Computed values

Task: estimate the r2SCAN+rVV10 result for C8H15NO2 (space group P-1).
Answer: electron DOS effective mass 7.2 m_0, effective conduction band density of states (300 K) 4.8e+20 cm^-3, spacing of the two lowest CBs 0.12 eV, hole effective mass mh* 18 m_0, m*_DOS,h 16 m_0 and effective valence band density of states (300 K) 1.6e+21 cm^-3

Q: What does r2SCAN give for Ba3CaPu2O9 (space group P-3m1)?
A: The electron DOS effective mass is 23 m_0, the effective conduction band density of states (300 K) is 2.8e+21 cm^-3, the E(next same-spin CB) − E(lowest CB) is 0.53 eV, the hole effective mass mh* is 12 m_0, the m*_DOS,h is 13 m_0 and the effective valence band density of states (300 K) is 1.2e+21 cm^-3.